diamond (Fd-3m) with Te_C defects at a concentration of 1.4×10²¹ cm⁻³ (site fraction 0.781%), neutral dopants in a periodic supercell, lattice constants fixed at the undoped r2SCAN values, 3m site symmetry, without SOC; HSE06 on r2SCAN geometries (remark: not checked against measurements; another form is close in energy, and other methods may prefer it); computed average in-gap impurity band energy relative to the VBM 4.08 eV; computed offset from the valence band maximum to the bottom of the in-gap dopant band 3.80 eV; computed highest energy of the in-gap dopant band relative to the VB edge 4.20 eV; occupancy of the in-gap impurity band 100 %; in-gap IB weight on Te 37 %; weight on the first coordination shell of Te of the impurity band (IB) within the bandgap 32 %